We ran r²SCAN on a Ti atom occupying a Ta lattice site (TiTa) in rhombohedral intermetallic TaWCo<sub>9</sub>Cu (R3m, No. 160) (substituted fraction x = 1/4) (remark: doubtful) and found that its density of electronic states g(E) within roughly 0.4 eV on either side of the Fermi level is 0.761 states/eV per atom, its degree of spin polarisation around E<sub>F</sub> is -62.07 %, its total spin magnetic moment of the cell is 39.7 μ_B and its largest local magnetic moment (spin contribution) is 1.679 μ_B.
When cubic intermetallic Zr<sub>6</sub>AuSn (Pm-3, No. 200) is calculated with r²SCAN, the density of electronic states g(E) within roughly 0.4 eV on either side of the Fermi level is 0.798 states/eV per atom.
We ran r²SCAN on monoclinic Ti<sub>3</sub>Nb<sub>3</sub>C<sub>2</sub>As<sub>2</sub> (Cm, No. 8) and found that its density of electronic states g(E) within roughly 0.4 eV on either side of the Fermi level is 0.466 states/eV per atom and its excess enthalpy over a mechanical mixture of Cmcm Nb<sub>3</sub>CAs and Cmcm Ti<sub>3</sub>CAs is -10.80 meV/atom.
We ran mBEEF on HfTa5N6 (P-3m1) and found that its density of electronic states g(E) within roughly 0.4 eV on either side of the Fermi level is 0.300 states/eV per atom.
We ran HSE on Au2Cu2Sn (P4/mbm) and found that its density of electronic states g(E) within roughly 0.4 eV on either side of the Fermi level is 0.208 states/eV per atom.
We ran LDA on an Au atom occupying a Cu lattice site (AuCu) in hexagonal intermetallic HfCu<sub>2</sub> (P6/mmm, No. 191) (substituted fraction x = 1/24) and found that its density of electronic states g(E) within roughly 0.4 eV on either side of the Fermi level is 0.539 states/eV per atom.
When MnN (I4/mmm) is calculated with GGA-PBEsol, the density of electronic states g(E) within roughly 0.4 eV on either side of the Fermi level is 0.543 states/eV per atom and the largest local magnetic moment (spin contribution) is 2.770 μ_B. In experiments on MnN (θ, tetragonally distorted rocksalt, I4/mmm), the ordered moment is 3.3 μB (for Mn, 298 K, neutron powder diffraction).
We ran r²SCAN on a Co atom occupying a Ti lattice site (CoTi) in hexagonal titanium indium nitride Ti<sub>2</sub>InN (P6<sub>3</sub>/mmc, No. 194) (substituted fraction x = 1/16) and found that its density of electronic states g(E) within roughly 0.4 eV on either side of the Fermi level is 0.471 states/eV per atom, its degree of spin polarisation around E<sub>F</sub> is 2.01 %, its total spin magnetic moment of the cell is 3.081 μ_B and its largest local magnetic moment (spin contribution) is 1.832 μ_B.
When Ba substituting for Sr in SrCuBi (P4/nmm) (12.5% Ba) is calculated with GGA-PBEsol, the density of electronic states g(E) within roughly 0.4 eV on either side of the Fermi level is 0.182 states/eV per atom.
We ran vdW-DF3-opt2 on a W atom occupying a Hf lattice site (W<sub>Hf</sub>) in cubic ordered Hf<sub>0.5</sub>Zr<sub>0.5</sub>V<sub>2</sub> (F-43m, No. 216) (substituted fraction x = 1/4) and found that its density of electronic states g(E) within roughly 0.4 eV on either side of the Fermi level is 1.652 states/eV per atom.
We ran GGA-PBEsol on La2Os4GaCu3C2 (I4mm) and found that its density of electronic states g(E) within roughly 0.4 eV on either side of the Fermi level is 0.598 states/eV per atom, its Voigt–Reuss–Hill shear modulus is 90.02 GPa, its E<sub>Hill</sub> is 233.7 GPa, its maximum zone-centre vibrational frequency of the computational cell is 812.3 cm-1, its VRH Poisson's ratio is 0.298 and its polycrystalline longitudinal elastic wave velocity v<sub>l</sub> is 5.105 km/s.
When a neutral N interstitial defect (N<sub>i</sub>) in rhombohedral ordered PdGa<sub>0.25</sub>Al<sub>0.75</sub> (R3, No. 146) (simulation box of 32 atoms) is calculated with WC, the density of electronic states g(E) within roughly 0.4 eV on either side of the Fermi level is 0.237 states/eV per atom.
We ran WC on trigonal barium niobium titanium oxide Ba<sub>3</sub>Nb<sub>2</sub>TiO<sub>9</sub> (P-3m1, No. 164) and found that its density of electronic states g(E) within roughly 0.4 eV on either side of the Fermi level is 0.243 states/eV per atom.
When tetragonal Sc<sub>5</sub>Sb<sub>4</sub>Se (I4/m, No. 87) is calculated with MS0, the density of electronic states g(E) within roughly 0.4 eV on either side of the Fermi level is 0.269 states/eV per atom.
When tetragonal intermetallic MgAg<sub>6</sub>Al (P4/mmm, No. 123) is calculated with r²SCAN, the density of electronic states g(E) within roughly 0.4 eV on either side of the Fermi level is 0.273 states/eV per atom.
We ran HSE on ZrTi2AgN (P4/mmm) and found that its density of electronic states g(E) within roughly 0.4 eV on either side of the Fermi level is 0.508 states/eV per atom, its Voigt–Reuss–Hill shear modulus is 100.8 GPa, its E<sub>Hill</sub> is 253.4 GPa, its elastic tensor component C<sub>11</sub> is 324.5 GPa, its elastic tensor component C<sub>12</sub> is 113.3 GPa and its elastic tensor component C<sub>13</sub> is 82.13 GPa.
When tetragonal lanthanum iron silicide LaFeSi (P4/nmm, No. 129) is calculated with HSEsol, the density of electronic states g(E) within roughly 0.4 eV on either side of the Fermi level is 0.619 states/eV per atom.
When ScCoSn4 (Fmmm) is calculated with r2SCAN+rVV10, the density of electronic states g(E) within roughly 0.4 eV on either side of the Fermi level is 0.477 states/eV per atom.
We ran GAM on a Cu atom occupying a Pt lattice site (CuPt) in cubic intermetallic Hf<sub>6</sub>PtSn (Pm-3, No. 200) (substituted fraction x = 1/4) and found that its density of electronic states g(E) within roughly 0.4 eV on either side of the Fermi level is 1.048 states/eV per atom.
We ran HSE on a Ge atom occupying a Sb lattice site (GeSb) (9-fold site) in hexagonal barium palladium antimonide BaPd<sub>6</sub>Sb<sub>4</sub> (P-6m2, No. 187) (substituted fraction x = 1/12) and found that its density of electronic states g(E) within roughly 0.4 eV on either side of the Fermi level is 0.373 states/eV per atom.
When Ta substituting for W (site 2 of 2) in Nb2W2S7Te (P3m1) (1 in 6) is calculated with r2SCAN+D3(BJ), the density of electronic states g(E) within roughly 0.4 eV on either side of the Fermi level is 0.491 states/eV per atom.
When a neutral missing Sr atom (VSr) (5-fold site) in orthorhombic strontium ruthenium oxide SrRuO<sub>3</sub> (C222<sub>1</sub>, No. 20) (simulation box of 40 atoms) is calculated with GGA-PBEsol, the density of electronic states g(E) within roughly 0.4 eV on either side of the Fermi level is 0.593 states/eV per atom.
We ran r²SCAN on NbIr8 (I4/mmm) and found that its density of electronic states g(E) within roughly 0.4 eV on either side of the Fermi level is 0.873 states/eV per atom.
When a Zn atom occupying a Ga lattice site (ZnGa) (5-fold site) in tetragonal intermetallic Sr<sub>2</sub>Pd<sub>4</sub>AuGa<sub>3</sub> (P-4m2, No. 115) (16.7% Zn-doped) is calculated with rMS-RPBEl, the density of electronic states g(E) within roughly 0.4 eV on either side of the Fermi level is 0.440 states/eV per atom.